1. W8Hg (space group I4/mmm), +3.6% uniaxial strain along [001], other dimensions held: hybrid DFT (HSE06) average DOS within approximately ±0.2 eV of the Fermi level 0.577 states/eV per atom, ΔE vs. the undeformed cell 29.68 meV per atom, uniaxial stress σ (positive in tension) 15.72 GPa
2. hexagonal TiZr2C (space group P-6m2, #187): DFT-LDA average DOS within approximately ±0.2 eV of the Fermi level 0.684 states/eV per atom
3. hexagonal GaRh3 (space group P63/mmc, #194): DFT-LDA average DOS within approximately ±0.2 eV of the Fermi level 0.781 states/eV per atom
4. Sn2Si3C4Ge (space group P3m1), +1% uniaxial strain along [11-20], other dimensions held: OFR2 average DOS within approximately ±0.2 eV of the Fermi level 0.095 states/eV per atom
5. tetragonal Zn4CaSi3 (space group P4/mmm, #123): DFT (PBEsol) average DOS within approximately ±0.2 eV of the Fermi level 0.222 states/eV per atom, arithmetic mean of the Voigt and Reuss shear moduli 29.32 GPa, isotropic Young's modulus in the Voigt–Reuss–Hill (VRH) scheme 78.35 GPa, elastic modulus C11 104.5 GPa, elastic modulus C12 61.56 GPa, elastic modulus C13 67.83 GPa
6. cubic PdCuAs (space group F-43m, #216): r2SCAN+rVV10 average DOS within approximately ±0.2 eV of the Fermi level 0.485 states/eV per atom, mean carrier speed at the Fermi energy 8.136 10⁵ m/s
7. orthorhombic AuPdRhZr (space group Pmmm, #47), -1.6% uniaxial strain along [010]: DFT (r2SCAN) average DOS within approximately ±0.2 eV of the Fermi level 0.180 states/eV per atom, mean carrier speed at the Fermi energy 3.852 10⁵ m/s, ΔE vs. the undeformed cell 2.347 meV per atom, uniaxial stress σ (positive in tension) -2.816 GPa
8. hexagonal CuLa (space group P63/mmc, #194): DFT (r2SCAN) average DOS within approximately ±0.2 eV of the Fermi level 1.216 states/eV per atom, mean carrier speed at the Fermi energy 3.265 10⁵ m/s, directionally averaged bare plasma frequency 4.394 eV, ab-plane unscreened plasma frequency 3.837 eV, bare c-axis plasma frequency ωp,c 5.337 eV, direction-averaged resistivity scaling figure of merit (ρ0λ) 9.844 10⁻¹⁶ Ω m²
9. trigonal Mo3ZrCN3 (space group P3m1, #156): AM05 average DOS within approximately ±0.2 eV of the Fermi level 0.383 states/eV per atom
10. trigonal ordered SnS0.5Se0.5Te (space group P3m1, #156), -1% biaxial strain in the (0001) plane: HSE06+D3(BJ) average DOS within approximately ±0.2 eV of the Fermi level 0.126 states/eV per atom, ΔE vs. the undeformed cell 1.970 meV per atom, average in-plane normal stress (+ tensile, − compressive) -1.186 GPa
11. trigonal CuZnLaCa (space group P3m1, #156): DFT (r2SCAN) average DOS within approximately ±0.2 eV of the Fermi level 0.737 states/eV per atom, directionally averaged bare plasma frequency 2.267 eV, bare c-axis plasma frequency ωp,c 2.933 eV, direction-averaged resistivity scaling figure of merit (ρ0λ) 39.38 10⁻¹⁶ Ω m², resistivity–mean free path product in the basal plane 47.74 10⁻¹⁶ Ω m², product of resistivity and electron mean free path along the c direction 29.17 10⁻¹⁶ Ω m²
12. tetragonal SnAg4Sb (space group P4/mmm, #123), +1.5% biaxial strain in the (110) plane, other dimensions held: hybrid DFT (HSE06) average DOS within approximately ±0.2 eV of the Fermi level 0.358 states/eV per atom, ΔE vs. the undeformed cell 4.038 meV per atom, average in-plane normal stress (+ tensile, − compressive) 2.002 GPa
13. orthorhombic Ag4PdNi (space group Pmmm, #47): hybrid DFT (HSE06) average DOS within approximately ±0.2 eV of the Fermi level 0.289 states/eV per atom, arithmetic mean of the Voigt and Reuss shear moduli 35.99 GPa, isotropic Young's modulus in the Voigt–Reuss–Hill (VRH) scheme 97.64 GPa, νH 0.356, speed of sound (longitudinal, polycrystalline) 3.945 km/s, aggregate shear-wave velocity VS 1.864 km/s
14. Ta3S2 (space group I4/mmm): HSE06+D3(BJ) (remark: doubtful: this method may have relaxed the cell to another structure than the given one) average DOS within approximately ±0.2 eV of the Fermi level 0.354 states/eV per atom
15. HfNbP (space group P-62m): revTPSS average DOS within approximately ±0.2 eV of the Fermi level 0.966 states/eV per atom
16. orthorhombic ordered Sr0.5Ca0.5AgCuSi2 (space group C222, #21): DFT (PBEsol) average DOS within approximately ±0.2 eV of the Fermi level 0.306 states/eV per atom
17. tetragonal CuPdSrGe2 (space group I-4m2, #119), at 12 GPa: SG4 average DOS within approximately ±0.2 eV of the Fermi level 0.455 states/eV per atom
18. orthorhombic NiCoGeSi (space group Pmn21, #31): DFT (r2SCAN) (remark: doubtful) average DOS within approximately ±0.2 eV of the Fermi level 0.307 states/eV per atom
19. trigonal ZrHf2Se4Te2 (space group P3m1, #156), at 1 GPa: rVV10 average DOS within approximately ±0.2 eV of the Fermi level 0.231 states/eV per atom
20. Ta2CuAs4 (space group P-4m2), on the lattice of Zr2CuAs4: DFT-LDA average DOS within approximately ±0.2 eV of the Fermi level 0.440 states/eV per atom
21. orthorhombic ZnAuHf4 (space group Cmmm, #65): DFT (PBEsol) average DOS within approximately ±0.2 eV of the Fermi level 0.561 states/eV per atom, arithmetic mean of the Voigt and Reuss shear moduli 60.54 GPa, isotropic Young's modulus in the Voigt–Reuss–Hill (VRH) scheme 157.7 GPa, νH 0.302, speed of sound (longitudinal, polycrystalline) 3.928 km/s, aggregate shear-wave velocity VS 2.090 km/s
22. monoclinic Mo2Ti2C3 (space group C2/m, #12), on the lattice of Ti2Cr2C3: DFT (r2SCAN) average DOS within approximately ±0.2 eV of the Fermi level 0.355 states/eV per atom
23. hexagonal Al2ZnB6 (space group P6/mmm, #191): HSE12s+SOC average DOS within approximately ±0.2 eV of the Fermi level 0.081 states/eV per atom
24. tetragonal NbTaGe (space group I4mm, #107): WC average DOS within approximately ±0.2 eV of the Fermi level 0.533 states/eV per atom, mean carrier speed at the Fermi energy 4.783 10⁵ m/s
25. hexagonal Ti4AsSiN2 (space group P-6m2, #187): hybrid DFT (HSE06) average DOS within approximately ±0.2 eV of the Fermi level 0.363 states/eV per atom, arithmetic mean of the Voigt and Reuss shear moduli 106.3 GPa, isotropic Young's modulus in the Voigt–Reuss–Hill (VRH) scheme 270.6 GPa, elastic modulus C11 284.3 GPa, elastic modulus C12 141.0 GPa, elastic modulus C13 141.9 GPa
26. LaAlGe2 (space group P-3m1): DFT-LDA average DOS within approximately ±0.2 eV of the Fermi level 0.373 states/eV per atom
27. cubic Cu2Ge (space group Fm-3m, #225): hybrid DFT (HSE06) average DOS within approximately ±0.2 eV of the Fermi level 0.317 states/eV per atom, mean carrier speed at the Fermi energy 12.47 10⁵ m/s
28. hexagonal CuNi2Ru (space group P-6m2, #187): DFT (PBEsol) average DOS within approximately ±0.2 eV of the Fermi level 1.094 states/eV per atom, mean carrier speed at the Fermi energy 3.153 10⁵ m/s, arithmetic mean of the Voigt and Reuss shear moduli 94.87 GPa, isotropic Young's modulus in the Voigt–Reuss–Hill (VRH) scheme 250.4 GPa, elastic modulus C11 379.5 GPa, elastic modulus C12 169.9 GPa
29. hexagonal Al2Pt3La (space group P6/mmm, #191), +4.5% shear strain between [0001] and [11-20]: hybrid DFT (HSE06) average DOS within approximately ±0.2 eV of the Fermi level 0.298 states/eV per atom, ΔE vs. the undeformed cell 8.642 meV per atom, stress in shear 3.378 GPa
30. rhombohedral Ta2CAs (space group R3m, #160): hybrid DFT (HSE06) average DOS within approximately ±0.2 eV of the Fermi level 0.348 states/eV per atom, mean carrier speed at the Fermi energy 7.313 10⁵ m/s
31. infinite-layer CuCaO2, -1% uniaxial strain along [100]: DFT (r2SCAN) average DOS within approximately ±0.2 eV of the Fermi level 0.171 states/eV per atom, mean carrier speed at the Fermi energy 6.854 10⁵ m/s, ΔE vs. the undeformed cell 0.942 meV per atom, uniaxial stress σ (positive in tension) -2.622 GPa
32. tetragonal Sn2AgZnSr (space group I-4m2, #119), on the lattice of SrMgAgSn2: r2SCAN+D3(BJ) average DOS within approximately ±0.2 eV of the Fermi level 0.218 states/eV per atom